Simulation summary

- bare TiN(100) surface, reaction Ru(chd)(CO)3 → Ru(chd)(CO)2* + CO* (Ru(chd)(CO)3 = tricarbonyl(1,3-cyclohexadiene)ruthenium) at a full inhibitor layer of 3-hexyne (bound by hexyne → C6H9* + ½ H2; 2.8 per nm²), 1.78 nm² cell: optB88-vdW//r2SCAN+rVV10 (remark: not checked against measurements; from a constrained structure, not a true saddle) saddle-point energy relative to the isolated reactants 0.56 eV, ΔE‡ (from the adsorbed state) 1.24 eV, change in transition-state energy due to the inhibitor (inhibited − uninhibited, most favorable site on each) 1.31 eV
- amorphous HfO₂ surface with an OH density of 6.7 nm⁻², reaction O-[C3H9Si]* + GaCl3 → O-GaCl2* + [C3H9Si]Cl at a full inhibitor layer of (dimethylamino)trimethylsilane (bound by SiMe3(NMe2) + H* → SiC3H9* + C2H7N; 2.5 per nm²), less one molecule per cell,, 1.19 nm² cell: optB88-vdW//r2SCAN+rVV10 (remark: not checked against measurements; one patch of a glass that a learned potential made) saddle-point energy relative to the isolated reactants 0.31 eV, reaction energy to the adsorbed products, relative to the separated reactants -0.53 eV, reaction energy from the separated reactants to the separated products 0.19 eV
- bare Cu(100), reaction [C4H9S]* + Hf(NMe2)4 → NMe2* + [C4H9S]Hf(NMe2)3* (Hf(NMe2)4 = tetrakis(dimethylamido)hafnium) at a full inhibitor layer of butanethiol (bound by BuSH → C4H9S* + ½ H2; 5.9 per nm²), 1.01 nm² cell: rev-vdW-DF2//r2SCAN+rVV10 (remark: not checked against measurements; a higher saddle may lie on the way; a surface atom is drawn up, over an unknown barrier; an inhibitor lifts off the surface, over an unknown barrier; from a constrained structure, not a true saddle; includes a rearrangement of the surface; the top may be a constrained point on the way into the layer) saddle-point energy relative to the isolated reactants 1.88 eV
- clean Ru(0001), reaction [C4H9S]* + CoCp2 → C5H5* + [C4H9S]Co(C5H5) (CoCp2 = bis(cyclopentadienyl)cobalt) at a full inhibitor layer of butanethiol (bound by BuSH → C4H9S* + ½ H2; 5.7 per nm²), less one molecule per cell,, 1.57 nm² cell: r2SCAN+rVV10 (remark: not checked against measurements; from a constrained structure, not a true saddle; the true top may be higher) saddle-point energy relative to the isolated reactants 1.39 eV, ΔE‡ (from the adsorbed state) 1.93 eV
- (2×1)-O/W(110) with 1/2 ML of O at 3-fold sites, reaction [C6H6N]* + MoO2Cl2 → Cl* + [C6H6N]MoO2Cl at a full inhibitor layer of aniline (bound by aniline → C6H6N* + ½ H2; 3.5 per nm²), 1.70 nm² cell: r2SCAN+rVV10 (remark: not checked against measurements; an unconfirmed saddle) saddle-point energy relative to the isolated reactants 0.99 eV, ΔE‡ (from the adsorbed state) 1.41 eV